In-Ga-Zn oxide (amorphous, 2:1:3 metal atomic ratio), O atom (bonded to 1 In and 2 Ga; 2.65 Å from the defect) at an O vacancy holding two H (charge +2; as one H on metal and a hydroxyl; the missing O was bonded to 1 Ga and 3 Zn; nearest metals Zn at 1.9 Å, Zn at 2.0 Å, Zn at 2.3 Å, Ga at 3.1 Å and Zn at 3.4 Å) | r2SCAN (remark: not checked against measurements; a learned potential made the glass; without the cell's charged background, about 0.2 eV higher per unit of positive charge; with the core hole its sign may differ) | initial-state ΔBE(O 1s) vs. the O mean in the defect-free film -0.14 eV | initial-state O 1s core-level binding energy shift relative to the same atom in the defect-free structure -0.23 eV
indium gallium oxide (amorphous, 2 In per 1 Ga), O atom (bonded to 2 In and 1 Ga; to 3 In and 1 Ga without the defect; 3.52 Å from the defect) at interstitial H (charge -1; as a hydroxyl; nearest metals Ga at 2.3 Å, In at 2.4 Å, In at 2.5 Å, In at 2.7 Å and In at 2.8 Å) | r2SCAN (remark: not checked against measurements; a learned potential made the glass; it may ionize in a larger cell; metals trap two of the electrons, and in HSE06 such forms are almost never as stable as charge +1; without the cell's charged background, about 0.2 eV higher per unit of positive charge; with the core hole its sign may differ) | initial-state ΔBE(O 1s) vs. the O mean in the defect-free film 0.35 eV | initial-state O 1s core-level binding energy shift relative to the same atom in the defect-free structure 0.05 eV
indium zinc oxide (amorphous, 2 In per 1 Zn), O atom (bonded to 2 In and 2 Zn; 2.80 Å from the defect) at an O vacancy (charge 0; the missing O was bonded to 3 In and 1 Zn; nearest metals In at 1.6 Å, In at 2.1 Å, In at 2.4 Å, Zn at 2.7 Å and In at 3.7 Å) | r2SCAN (remark: not checked against measurements; a learned potential made the glass; it may ionize in a larger cell; with the core hole its sign may differ) | initial-state ΔBE(O 1s) vs. the O mean in the defect-free film 0.08 eV | initial-state O 1s core-level binding energy shift relative to the same atom in the defect-free structure 0.29 eV
indium gallium oxide (amorphous, 1 In per 1 Ga), O atom (of a hydroxyl; neighbours Ga at 2.12 Å (which has 4 O), In at 2.15 Å (6 O), In at 2.24 Å (6 O); H at 0.978 Å; 0.98 Å from the defect) at an O vacancy holding two H (charge +2; as one H on metal and a hydroxyl; the missing O was bonded to 2 In and 2 Ga; nearest metals Ga at 2.0 Å, In at 2.3 Å, Ga at 2.3 Å, In at 3.0 Å and In at 3.3 Å) | r2SCAN (remark: not checked against measurements; a learned potential made the glass; without the cell's charged background, about 0.2 eV higher per unit of positive charge; with the core hole its sign may differ) | initial-state ΔBE(O 1s) vs. the O mean in the defect-free film 0.62 eV | initial-state O 1s core-level binding energy shift relative to the same atom in the defect-free structure 1.47 eV
amorphous In-Ga oxide (In:Ga = 1:2), O atom (bonded to 2 In and 2 Ga; to 2 In and 1 Ga without the defect; 2.64 Å from the defect) at an O vacancy holding two H (charge +2; as one H on metal and a hydroxyl; the missing O was bonded to 3 Ga; nearest metals Ga at 2.0 Å, Ga at 2.1 Å, Ga at 2.3 Å, Ga at 2.8 Å and Ga at 3.1 Å) | r2SCAN (remark: not checked against measurements; a learned potential made the glass; without the cell's charged background, about 0.2 eV higher per unit of positive charge; with the core hole its sign may differ) | initial-state ΔBE(O 1s) vs. the O mean in the defect-free film 0.48 eV | initial-state O 1s core-level binding energy shift relative to the same atom in the defect-free structure 0.49 eV
In-Ga-Zn oxide (amorphous, 4:2:3 metal atomic ratio), O atom (bonded to 2 In, 1 Ga and 1 Zn; 3.97 Å from the defect) at interstitial H (charge -1; as a hydroxyl; nearest metals Zn at 2.4 Å, In at 2.7 Å, In at 2.8 Å, In at 2.8 Å and Ga at 3.4 Å) | r2SCAN (remark: not checked against measurements; a learned potential made the glass; it may ionize in a larger cell; metals trap two of the electrons, and in HSE06 such forms are almost never as stable as charge +1; includes a lasting rearrangement of the glass; without the cell's charged background, about 0.2 eV higher per unit of positive charge; with the core hole its sign may differ) | initial-state ΔBE(O 1s) vs. the O mean in the defect-free film 0.18 eV | initial-state O 1s core-level binding energy shift relative to the same atom in the defect-free structure -0.01 eV
amorphous In-Zn oxide (In:Zn = 5:1), O atom (bonded to 3 In and 1 Zn; 2.49 Å from the defect) at an O vacancy holding two H (charge +2; as one H on metal and a hydroxyl; the missing O was bonded to 3 In; nearest metals In at 2.0 Å, In at 2.1 Å, In at 2.3 Å, Zn at 3.4 Å and In at 3.6 Å) | r2SCAN (remark: not checked against measurements; a learned potential made the glass; without the cell's charged background, about 0.2 eV higher per unit of positive charge; with the core hole its sign may differ) | initial-state ΔBE(O 1s) vs. the O mean in the defect-free film 0.88 eV | initial-state O 1s core-level binding energy shift relative to the same atom in the defect-free structure 0.60 eV
amorphous In2O3, O atom (bonded to 3 In; 3.03 Å from the defect) at an O vacancy (charge 0; the missing O was bonded to 3 In; nearest metals In at 1.9 Å, In at 2.0 Å, In at 2.3 Å, In at 2.5 Å and In at 3.4 Å) | r2SCAN (remark: not checked against measurements; a learned potential made the glass; it may ionize in a larger cell; includes a lasting rearrangement of the glass; with the core hole its sign may differ) | initial-state ΔBE(O 1s) vs. the O mean in the defect-free film 0.28 eV | initial-state O 1s core-level binding energy shift relative to the same atom in the defect-free structure 0.37 eV
gallium zinc oxide (amorphous, 1 Ga per 1 Zn), O atom (bonded to 2 Ga and 1 Zn; 3.11 Å from the defect) at an O vacancy (charge 0; the missing O was bonded to 1 Ga and 2 Zn; nearest metals Ga at 1.5 Å, Zn at 1.8 Å, Zn at 2.1 Å, Ga at 2.8 Å and Ga at 3.3 Å) | r2SCAN (remark: not checked against measurements; a learned potential made the glass; with the core hole its sign may differ) | initial-state ΔBE(O 1s) vs. the O mean in the defect-free film -0.35 eV | initial-state O 1s core-level binding energy shift relative to the same atom in the defect-free structure -0.01 eV
amorphous Ga-Zn oxide (Ga:Zn = 1:2), O atom (bonded to 4 Zn; 3.10 Å from the defect) at an O vacancy holding one H (charge +1; as H on metal; the missing O was bonded to 4 Zn; nearest metals Zn at 1.7 Å, Zn at 1.9 Å, Zn at 2.1 Å, Zn at 2.4 Å and Zn at 3.4 Å) | r2SCAN (remark: not checked against measurements; a learned potential made the glass; without the cell's charged background, about 0.2 eV higher per unit of positive charge; with the core hole its sign may differ) | initial-state ΔBE(O 1s) vs. the O mean in the defect-free film 0.85 eV | initial-state O 1s core-level binding energy shift relative to the same atom in the defect-free structure 0.04 eV
gallium zinc oxide (amorphous, 2 Ga per 1 Zn), O atom (bonded to 3 Ga; 3.03 Å from the defect) at interstitial H (charge -1; as a hydroxyl; nearest metals Ga at 2.4 Å, Zn at 2.5 Å, Zn at 2.6 Å, Zn at 2.6 Å and Ga at 2.7 Å) | r2SCAN (remark: not checked against measurements; a learned potential made the glass; metals trap two of the electrons; includes a lasting rearrangement of the glass; without the cell's charged background, about 0.2 eV higher per unit of positive charge; with the core hole its sign may differ) | initial-state ΔBE(O 1s) vs. the O mean in the defect-free film 0.19 eV | initial-state O 1s core-level binding energy shift relative to the same atom in the defect-free structure 0.17 eV
non-crystalline Ga2O3, O atom (neighbours Ga at 1.85 Å (which has 4 O), Ga at 1.89 Å (4 O), Ga at 2.07 Å (5 O); 2.68 Å from the defect) at interstitial H (charge -1; as H on metal; nearest metals Ga at 1.6 Å, Ga at 2.3 Å, Ga at 3.0 Å, Ga at 3.1 Å and Ga at 3.2 Å) | r2SCAN (remark: not checked against measurements; a learned potential made the glass; usually not the lowest form at this charge; without the cell's charged background, about 0.2 eV higher per unit of positive charge; with the core hole its sign may differ) | initial-state ΔBE(O 1s) vs. the O mean in the defect-free film -0.16 eV | initial-state O 1s core-level binding energy shift relative to the same atom in the defect-free structure 0.94 eV